DFT results

[HSE] (0 1 0)-oriented Rh2CoCu2Al5 surface (space group No. 38), film thickness 6.3 Å: D(E) averaged from about 0.2 eV below to about 0.2 eV above EF = 0.280 states/eV per atom, spin polarization near the Fermi level = -7.95 %, largest on-site spin moment = 1.557 μ_B
[LDA] MgZrPtAg (space group No. 216): D(E) averaged from about 0.2 eV below to about 0.2 eV above EF = 0.708 states/eV per atom, average electron speed at the Fermi level = 4.195 10⁵ m/s
[MS-PBEl] (0 0 1)-oriented Ti6C2N surface (space group No. 136), film thickness 9.2 Å: D(E) averaged from about 0.2 eV below to about 0.2 eV above EF = 0.806 states/eV per atom
[rVV10] (0 0 1)-oriented Rb2TcBr2I4 surface (space group No. 12), film thickness 12.6 Å: D(E) averaged from about 0.2 eV below to about 0.2 eV above EF = 1.369 states/eV per atom
[GGA-PBEsol] (0 0 1)-oriented Zr4CuSe4S4 surface (space group No. 216), film thickness 15.6 Å: D(E) averaged from about 0.2 eV below to about 0.2 eV above EF = 0.223 states/eV per atom
[r2SCAN+D3(BJ)-ATM] (1 1 1)-oriented Pd2P surface (space group No. 225), film thickness 19.6 Å: D(E) averaged from about 0.2 eV below to about 0.2 eV above EF = 0.609 states/eV per atom
[r2SCAN+rVV10] (0 1 0)-oriented FeTi2Si2 surface (space group No. 12), film thickness 7.5 Å: D(E) averaged from about 0.2 eV below to about 0.2 eV above EF = 0.618 states/eV per atom, spin polarization near the Fermi level = -9.35 %, largest on-site spin moment = 2.457 μ_B
[r²SCAN] Ti4CoPd (space group No. 123): D(E) averaged from about 0.2 eV below to about 0.2 eV above EF = 0.664 states/eV per atom, spin polarization near the Fermi level = 7.01 %, largest on-site spin moment = 1.247 μ_B